DFT results

With r2SCAN, we obtain for O interstitial near the m-HfO₂(001)/a-SiO₂ interface (2.2 Å into the monoclinic HfO2 from interface 1, bonded to 2 Hf + 1 O at charge +2, bonded to 2 Hf + 1 Si at charge -2) (remark: one site in one model; the defect moves or rebonds away from this site; not converged with the cell's size; its depth differs with its charge; the same calculation in HSE06 missed its lab check) an E_t − E_V (0/-2, m-HfO₂) of 1.19 eV.
With DD-PBE0 on HSE06 geometries, we obtain for the (Ga_Hf + La_Hf) complex in ordered Hf₀.₅Zr₀.₅O₂ [Pc, monoclinic] (polar orthorhombic phase, Hf and Zr in alternate (001) planes, charge -1, spin 1/2, about C1 symmetry, nucleus: La with 8 O at 2.31 to 2.93 Å, part of the defect, 4.48 Å from the atom with the most spin) (remark: this charge is never the stable one) a local spin population from Voronoi analysis of 0.018 electrons.
With r2SCAN, we obtain for O vacancy close to the GaN(0001)/HfO₂ interface (N-face (0001̄) GaN/a-HfO₂ interface 2, site 2.1 Å into the HfO₂, bonded to 3 Hf, E_F = E_VBM of GaN, μ from O₂ molecules) (remark: one site in one model; a lower structure may be missing; not checked against measurements) a formation energy of the +2 charge state of 2.48 eV.
Calculations on one P atom filling a single Si vacancy 2.1 Å beneath the Sc-terminated (010) facet of ScSi (axes c < a < b) with rev-vdW-DF2 (remark: run without spin, though it may be magnetic) yield a signed vertical distance of P above the clean slab's top atoms of -2.20 Å, an off-site relaxation distance of phosphorus of 0.13 Å, a r(P–nearest Sc) of 2.63 Å, a r(P–nearest Si) of 2.64 Å, a q_Bader(P) of -1.64 e and a largest shift in a host atom's position of 0.08 Å.
Calculations on the reaction Si-N + CH3OH → Si-OCH3 + H-N of one molecule with one Si-N bond in amorphous SiOCN with 11% H (modelled as Si40O40N18C10H14) (lowest found in a search over such bonds) with r2SCAN on r2SCAN+rVV10 geometries (remark: barely checked against measurements; the glass is a bond-switching model; probably about 0.2 eV too low, to judge by coupled cluster on molecules; the attacked bond doesn't fully break) yield a ΔE‡ (relative to the separated gas molecule and glass) of 0.41 eV.
With HISS, we obtain for the (Si_Hf + W_Hf) complex in baddeleyite-type hafnium oxide (net magnetization 1 μB (q = -1), 2 μB (q = -2), metastable geometry for q = -1) (remark: may be a broken-symmetry spin state; a lower electronic state was found; the host also self-traps holes; such values missed their lab check) a vertical emission energy for radiative hole capture at charge state -2 of 3.99 eV.
With ωB97M-V/SMD//B3LYP-D4 with 12 explicit outer waters, we obtain for the reaction [Pd(C₂H₃O₂)(H₂O)₃]⁺ + C₂H₃O₂⁻ ⇌ [Pd(C₂H₃O₂)₂(H₂O)₂] + H₂O in water (ligand, in any protonation state: acetate) (remark: this method missed its lab check; the method's mean absolute error on like measurements is 2.5 log units) a base-10 logarithm of the binding constant K at 25 °C of 0.8 and a standard Gibbs free energy of reaction at 25 °C of -4.5 kJ/mol.
Calculations on a Zn atom (bonded to 4 O and 1 H; to 5 O without the defect; 1.79 Å from the defect) at an O vacancy with one H 2.3 Å away (charge -1; as H on metal; the missing O was bonded to 2 In and 2 Zn; the metals nearest to the vacant site are Zn at 1.6 Å, In at 1.8 Å, Zn at 1.9 Å, In at 2.3 Å and Ga at 3.4 Å) in amorphous InGaZnO₄ cooled from the melt at 270 K/ps with r2SCAN (remark: such values missed their lab check; a learned potential made the glass; it may ionize in a larger cell; metals trap two of the electrons, and in HSE06 such forms are almost never as stable as charge +1) yield a ⁶⁷Zn quadrupolar coupling constant C_Q of -7.8 MHz and an asymmetry η_Q of the quadrupole coupling tensor of 0.83.
Calculations on Ru(101̄1) with one Ru atom 2.3 Å below the surface replaced by Rh with BEEF-vdW on rescaled rev-vdW-DF2 geometries (remark: the same calculation in rev-vdW-DF2 missed its lab check on pure metals) yield a Rh_Ru defect formation energy with chemical potentials from solid Rh and solid Ru of 0.15 eV and a segregation energy E_seg with respect to the same type of site at a depth of 4.4 Å (negative if this site is favoured) of 0.16 eV.
Calculations on the gas-phase abstraction Cu(P(CH3)3)(acac) + O → Cu(P(CH2)(CH3)2)(acac) + OH (acac: acetylacetonate) with transition-state theory with Eckart tunneling on PBE0-D3(BJ)//ωB97X-D3(BJ) (remark: not checked against measurements; in ωB97M-V at 300 °C it's limited by collisions, so only an upper bound; overstated, as the saddle lies below the reactants; the pair may be trapped as a complex) yield a log10 of the high-pressure-limit rate constant (cm³ molecule⁻¹ s⁻¹) at 100 °C of -9.2, a log10 of the high-pressure-limit rate constant (cm³ molecule⁻¹ s⁻¹) at 200 °C of -9.2, a log10 of the high-pressure-limit rate constant (cm³ molecule⁻¹ s⁻¹) at 300 °C of -9.2 and a log10 of the high-pressure-limit rate constant (cm³ molecule⁻¹ s⁻¹) at 400 °C of -9.1.
Calculations on the reaction RuCp2(g) + 5/2 AlH(CH3)2(g) → RuAl(s) + 3/2 Al(CH3)3(g) + 7/2 CH3CCH(g) with RPBE//rev-vdW-DF2 (remark: this method missed its lab check, putting depositions too far uphill) yield a ΔE_elec of reaction of 1.77 eV, a ΔG at 200 °C with each gas at 1 bar of 0.38 eV, a ΔG at 300 °C with each gas at 1 bar of 0.07 eV and a ΔG at 400 °C with each gas at 1 bar of -0.24 eV.
Calculations on an In atom (with a share of the trapped electrons; neighbours O at 2.13, 2.19, 2.21 and 2.24 Å; nearest metal In at 2.80 Å; 3.03 Å from the defect) at interstitial H (charge -1; as a hydroxyl; nearest metals Zn at 2.3 Å, In at 2.4 Å, In at 2.5 Å, In at 3.0 Å and In at 3.2 Å) in amorphous InGaZnO_x (In/Ga/Zn molar ratio 3/1/1) with LAK on r2SCAN geometries (remark: such values missed their lab check, which had only other elements; a learned potential made the glass; it may ionize in a larger cell; metals trap two of the electrons, and in HSE06 such forms are almost never as stable as charge +1) yield a C_Q (e²qQ/h) of ¹¹⁵In of 281 MHz and an asymmetry η_Q of the quadrupole coupling tensor of 0.21.
With optB88-vdW//rev-vdW-DF2, we obtain for the reaction NiCl2* → NiCl* + Cl* on Si-terminated NiSi2(111) precovered with 15.6 Si per nm² (1.15 nm² cell) (remark: the same calculation in rev-vdW-DF2 missed its lab check on clean surfaces' barriers; an adsorbed state may be short-lived; it may split as it lands) a barrier height from the adsorbed reactant to the transition state of 0.02 eV.
With HSE06 at r2SCAN's lattice, we obtain for the (Ga_Al + Nᵢ) complex in wurtzite aluminum nitride (charge +3, C1 symmetry, local vibrational mode: the only one, mainly a stretch of N-N) (remark: the structure may be metastable in r2SCAN) a harmonic vibrational frequency of 2335 cm^-1.
Calculations on dissociation of adsorbed Al(CH₃)₃F into adsorbed Al(CH₃)₂F and CH₃ on the Al-terminated (110) surface of D0₂₃ ZrAl₃ with RPBE//rev-vdW-DF2 (remark: this method puts whole depositions too far uphill) yield a ΔE_rxn (species adsorbed separately) of -0.47 eV.
With r2SCAN on r2SCAN+rVV10 geometries, we obtain for a surface Ta atom (bonded to 3 N, and to Si and Cl of the adsorbate; level with the adsorbate-free surface's top heavy atom) beside reacted SiMe3Cl (split into C2H6Si (on Ta), CH3 (on Ta) and Cl (on Ta)) on bare θ-TaN(0001), ending in Ta (surface coverage 1.12 nm⁻²) (remark: the surface is metastable, as it has a lower form; other products may be lower) an atoms-in-molecules (AIM) charge on Ta in the ground state of 1.03 e and a net Bader charge of the core-ionized tantalum atom, core-hole charge included of 0.42 e.